Calculated properties

When a slab model of the (110) surface of MnAu2Zn (t ≈ 9 Å, outermost Au atoms replaced with Ag) is calculated with PBEsol+DMFT, the maximum long-time d-shell magnetic moment in the paramagnetic phase is 3.816 Bohr magnetons and the maximum short-time (τ = 0) d-shell moment is 3.881 Bohr magnetons.
When the neutral Br vacancy in triclinic TlGeF2Br in P-1, No. 2 (30-atom host supercell, chemical potentials taken from the elemental phases) is calculated with DFT-HSE06 (remark: doubtful: it includes the strain energy of another functional's geometry), the E_f is 2.76 eV.
When a neutral Ru-on-Ta antisite defect in cubic Ta2CrRu in Fm-3m, No. 225 (32-atom host supercell, chemical potentials taken from the elemental phases) is calculated with DFT-r2SCAN, the E_f is 1.79 eV.
When a (010)-oriented surface of orthorhombic Sc3FeC4 in Immm, No. 71 (4.3 Å thick layer) is calculated with PBEsol+DMFT, the maximum long-time d-shell magnetic moment in the paramagnetic phase is 0.232 Bohr magnetons, the maximum short-time (τ = 0) d-shell moment is 1.752 Bohr magnetons and the mass enhancement factor is 1.118.
When trigonal CoAg4Cu3 in P3m1, No. 156 is calculated with EAM (force field), the B_0 is 119 GPa.
When a neutral O interstitial in ZrMoAl6 in P4/mmm (32-atom cell) is calculated with vdW-DF-cx, the density of states within about 0.4 eV of the Fermi energy is 0.389 states/eV per atom.
We ran HISS on Ge substituting for Si in MgCu2SiSe3Te in Cm (1 in 4) and found that its calculated largest eigenvalue gap in the neighborhood of the Fermi level is 2.028 eV and its calculated electronic gap between occupied and empty levels is 2.028 eV.
We ran DFT (LDA) on I substituting for Te (site 1 of 7) in triclinic Bi3Sb3S2Te7 in P1, No. 1 (site fraction 1/14) and found that its calculated largest eigenvalue gap in the neighborhood of the Fermi level is 0.360 eV and its calculated electronic gap between occupied and empty levels is 0.000 eV.
We ran DFT-PBEsol on tetragonal V3Mo2Rh in P4/mmm, No. 123 and found that its lowest zone-center optical phonon frequency (negative if imaginary) is 85.94 cm⁻¹.
When a (10-10)-oriented surface of trigonal Zr3RuRh2 in P-3m1, No. 164 (15.9 Å thick layer) is calculated with rMS-RPBEl, the density of states within about 0.2 eV of the Fermi energy is 0.766 states/eV per atom.
We ran SOGGA on tetragonal Mg2NdSi2 in P4/mmm, No. 123 and found that its V/N is 20.3 Å^3/atom.
When Hf substituting for Ti in tetragonal TiIr2Ga in P4/mmm, No. 123 (site fraction 1/8) is calculated with DFT-r2SCAN, the energy of substitution is -0.11 eV.
When tetragonal Mg5Ta4 in I4/mmm, No. 139 is calculated with optB88-vdW, the density of states within about 0.4 eV of the Fermi energy is 0.603 states/eV per atom.
When HfPtS3Se in Pm is calculated with PET-OMAD-S+D3(BJ) (machine-learned potential) (remark: doubtful: it relaxed to a cell whose proportions differ from the given one's by over 8%), the B_0 is 54 GPa.
When K substituting for Rb in tetragonal RbCaH2F in P4/mmm, No. 123 (site fraction 1/6) is calculated with DFT-HSE06, the calculated largest eigenvalue gap in the neighborhood of the Fermi level is 4.260 eV and the calculated electronic gap between occupied and empty levels is 4.260 eV.
We ran MACE-MPA-0 (machine-learned potential) on orthorhombic In5P4Sb in Imm2, No. 44 (remark: without LO-TO splitting) and found that its highest Γ-point phonon frequency is 318 cm⁻¹.